Calculated properties

DD-PBE0 on HSE06 geometries predicts that a substitutional Co impurity at the Ti site in rutile titanium dioxide [P4$_{2}$/mnm] (charge +1, spin 1, about C1 symmetry, nucleus: O with 3 Ti at 1.90 to 2.02 Å, 2.83 Å from the atom with the most spin) (remark: this charge is never the stable one; the sign means little, as η is near 1) has a ¹⁷O NQCC of 1.46 MHz.

hybrid DFT (HSE06) gives a Si vacancy with added H near the interface of amorphous SiO$_{2}$ on amorphous InGaZnO$_{4}$ (depth in a-SiO$_{2}$ = 1.8 Å, relative to interface 1) (remark: one site in one model; a broken-symmetry spin state; this method missed its lab check) a Fermi contact coupling of 17O at the atom carrying the most spin, charge state +2 of -76.4 MHz.

B3LYP-D4/C-PCM with no outer waters gives [Sn(C$_{2}$H$_{4}$NO$_{2}$)$_{2}$(OH)$_{2}$]⁰(aq) (distorted octahedral, singlet, ligand bound by 2 amine N and 2 carboxyl O; ligand, in any protonation state: glycinate) a maximum harmonic vibrational wavenumber of 3786 cm-1.

RPBE on r²SCAN geometries predicts that Pt on W's site in WN [Pm-3m] (rich limits set by the pure elements or spontaneous vacancies, ignoring other compounds) (remark: not checked against measurements) has a Pt impurity formation energy in the W-rich limit, referenced to bulk Pt of 3.14 eV and a Pt impurity formation energy in the N-rich limit, referenced to bulk Pt of 2.67 eV.

HSE06 (partly with r²SCAN force constants) + T-matrix and Boltzmann transport gives a substitutional Cr impurity at the Al site in zinc-blende aluminum phosphide (defect charge +1, spin moment 2 μ$_{B}$, concentration 1·10²⁰ cm⁻³, neglecting scattering by free electrons and holes) (remark: the same calculation in r2SCAN missed its lab check on dopants that give free carriers; leaves out scattering by the defect's spin or reorientation) a phonon thermal conductivity at 300 K with the defect's mass mismatch but unchanged force constants of 79.6 W m⁻¹ K⁻¹.

DD-r²SCAN gives a substitutional Pd impurity at the Ge site in argutite (germanium dioxide) (net magnetization 0 μB (q = 0), 1 μB (q = -1)) (remark: from an extrapolated curve; such barriers missed their lab check, and real ones can be far lower) a height of the crossing point above the initial-state minimum in the configuration coordinate diagram, electron capture at q = 0 of 0.06 eV.

RPBE//rev-vdW-DF2 predicts that SiF$_{3}$N(CH$_{3}$)$_{2}$* → N(CH$_{3}$)$_{2}$* + SiF$_{3}$* on HfSi(210) (Si-term., b < c < a) (remark: DFT didn't follow the whole path) has an apparent activation energy relative to the gas-phase reactant of 0.78 eV.

DFT (r2SCAN) gives a substitutional O impurity at the Se site complexed with a substitutional Nb impurity at the W site in 2H-tungsten diselenide (2H polytype, at the measured lattice, charge -1, atom: O with 2 W at 2.06 Å and 1 Nb at 2.11 Å, part of the defect) a QTAIM atomic charge of O in the ground state of -1.13 e.

PBEsol (partly with r²SCAN force constants) + T-matrix and Boltzmann transport gives Al on Zn's site in ZnTe [F-43m] (charge +1, no free-carrier scattering, 1e20 defects/cm³, 300 K, relaxation-time approximation) (remark: the same calculation in r2SCAN missed its lab check on dopants that give free carriers; the defect's scattering is probably a little low) a phonon frequency at 50% cumulative lattice thermal conductivity of 0.90 THz and a Λ$_{ph}$ at 50% cumulative κ$_{ph}$ of 560 nm.

r²SCAN+rVV10 gives the reaction F* + SiMe3* → SiMe3F (ligand's removal by a reducing agent's fragment; following SiMe3F → SiMe3* + F*; the grafted Si is bonded to three W of the surface) on uncovered W(110) surface (periodic surface cell, 1.13 nm²) (remark: other bonds change too) a zero-point vibrational energy (ZPVE) correction to the reaction energy for forming the separated products of 0.04 eV.

TASK gives an O vacancy with Mg in place of Hf beside it near the interface of amorphous HfO2 on amorphous In2O3 (0.6 Å into the amorphous In2O3 from interface 1) (remark: one site in one model; one charge is only metastable; the glass itself may hold the carrier; a nearby site is lower; a lower state of another sort isn't counted; the same calculation in HSE06 missed its lab check) an E$_{t}$ − E$_{v}$ (0/-1), a-In$_{2}$O$_{3}$ of 2.50 eV and an E$_{t}$ − E$_{v}$ (0/-2), a-In$_{2}$O$_{3}$ of 2.06 eV.

rev-vdW-DF2 predicts that the reaction Ru(chd)(CO)3* → Ru(cyclo[CH2CHCHCHCHCH])(CO)3* + H* on Al-terminated RuAl(100) precovered with 22.3 Ru per nm² (1.61 nm² cell, chd: 1,3-cyclohexadiene) (remark: this method missed its lab check on clean surfaces' barriers; the program warned about an electronic state; the layer rearranges into a higher form than its reference, and a lower one may exist; the search may have missed a lower arrangement of the layer; it binds differently on the clean surface; further bonds break past the saddle) has a coverage-induced shift of the transition-state energy from its clean-surface value, both relative to the gas phase of -4.68 eV.

r²SCAN ΔSCF on r²SCAN+rVV10 geometries predicts that an S atom (bonded to H and C, and to 2 Rh of the surface) of intact adsorbed MeSH on bare Rh(111) (coverage 1.01 per nm²) (remark: its lab check passed, but had no case like this; at best metastable, as a reacted form is lower) has a S 2p3/2 core-level binding energy relative to E$_{F}$ (calibrated against one experimental peak) of 164.17 eV.

DFT (r2SCAN) gives a single interstitial Mg atom in a-W$_{39}$Si$_{23}$N$_{38}$ (initially placed in the largest voids and relaxed, averaged over sites) (remark: this method missed its lab check; a learned potential made the glass; the glass settled further at some sites; a lower path may be missing; single hops understate the barrier to diffusion) a minimum migration energy for one hop of 2.01 eV and a saddle-point solution energy of the lowest-barrier hop vs. bulk Mg of 0.85 eV.

DFT (r2SCAN) predicts that a substitutional Ce impurity at the Si site in β-silicon nitride [P6$_{3}$/m] has a Δr(Ce) from the lattice site, q = -1 of 2.18 Å.

HISS predicts that interstitial C near the interface between nitrided SiO$_{2}$ and the polar faces of 4H-SiC (0.6 Å into the amorphous SiO2 from interface 2, the C face, (000-1), of 4H-SiC against nitrided SiO2, bonded to 2 C at charge +2, bonded to 1 C + 3 Si at charge -2, Fermi level at the VBM of 4H-SiC, against graphite) (remark: one site in one model; includes a wider rearrangement of the stack; its rebonding leaves an atom further out short of a bond; the defect moves or rebonds away from this site; not converged with the cell's size; not checked against measurements) has a formation energy (q = 0) of 0.93 eV.

hybrid DFT (HSE06) gives a substitutional Al impurity at the Zr site complexed with a substitutional Al impurity at the Zr site in baddeleyite (zirconia) (charge -1, spin 1/2, about C1 symmetry, nucleus: Zr with 7 O at 2.09 to 2.25 Å, 4.0 Å from the atom with the most spin) (remark: this charge is never the stable one; the isotropic part lacks core polarization) an anisotropic component (A∥ − A$_{iso}$)/2 of the ⁹¹Zr hyperfine tensor of -0.72 MHz.

r²SCAN+rVV10 gives an N atom (in C12H29N3Ta; bonded to C and Ta, and to Ti of the surface) of the adsorbed product of the step Ta(NtBu)(NEt2)3 → Ta(NtBu)(NEt2)2* + NEt2* on bare TiN(100) surface (θ = 0.86 nm⁻²) (remark: the product may have lower forms) a bond distance R(N–C) of 1.47 Å, a bond distance R(N–Ta) of 1.88 Å, an adsorbate–surface N–Ti bond length of 2.30 Å and a vertical position with respect to the top non-H surface atom prior to adsorption of 2.3 Å.

RPBE//rev-vdW-DF2 gives the reaction CH3CCH* → CH3CC* + H* on Al-terminated NiAl(100) an activation energy from the adsorbed reactant of 1.40 eV and an apparent activation energy relative to the gas-phase reactant of -0.75 eV.

rev-vdW-DF2 gives the elementary step H$_{2}$O* → OH* + H* over Ru(10-15) in the presence of 1.8 adsorbed PhEt molecules per nm² (1.69 nm² cell, PhEt: ethylbenzene) (remark: not checked against measurements) a reaction energy with each species adsorbed separately of -0.88 eV.

optB86b-vdW on r²SCAN geometries gives interstitial Li diffusion in cubic Nb (niobium) [Im-3m] (remark: the same calculation in r2SCAN missed its lab check) a highest saddle-point energy relative to the substitutional solute of 2.17 eV.

LAK on r²SCAN geometries predicts that an In atom (bonded to 6 O at 2.04 to 2.41 Å) in amorphous In$_{2}$O$_{3}$ (pristine structure from quench run 5) (remark: such values missed their lab check, which had only other elements; a learned potential made the glass) has a QCC C_Q for In-115 of -261 MHz.

r²SCAN+rVV10 predicts that the etch step (*Si)2CH2 + H(g) → (*Si)CH3 + *Si• (H• breaking the C-Si back bond, from the C side; once the site has reacted with 1 H2) on 4H-SiC(000-1) surface with each topmost C atom terminated by one H atom (supercell cross-section 0.98 nm²) (remark: this method missed its lab check on barriers; a lower path may exist; for an etchant aimed at that atom, though a free one may go elsewhere; on the hexagonally stacked one of this polytype's two terraces; semilocal DFT tends to lower or remove radicals' barriers) has a forward barrier from the adsorbed state of 0.32 eV, a transition-state energy minus the sum of the isolated reactant energies of 0.23 eV, an energy barrier for the reverse reaction of 1.90 eV and a largest energy rise from any state to a later one on the reaction profile (overall barrier) of 0.32 eV.

DFT (r2SCAN) gives the metal atom (of those within 4 Å) whose 1s level changes most at an O vacancy (charge +2) in amorphous In-Ga-Zn oxide (In:Ga:Zn = 1:3:6) (remark: such values missed their lab check; a learned potential made the glass; some sites aren't minima in HSE06; some sites include a lasting rearrangement of the glass) an absolute ⁶⁷Zn C_Q (mean of 24 sites where that metal is Zn) of 44.4 MHz, a smallest absolute ⁶⁷Zn quadrupole coupling constant C_Q among 24 sites occupied by Zn of 12.5 MHz, a maximum magnitude of the ⁶⁷Zn quadrupolar coupling constant C_Q over 24 sites where that atom is Zn of 58.7 MHz, a standard deviation (1σ) of the magnitude of the ⁶⁷Zn quadrupolar coupling constant C_Q over 24 Zn sites of 14.4 MHz, a ⁶⁷Zn NQCC magnitude abs(C_Q), averaged over the 17 sites where it is bonded to 3 O of 52.5 MHz and a ⁶⁷Zn NQCC magnitude abs(C_Q), averaged over the 7 sites where it is bonded to 4 O of 24.6 MHz.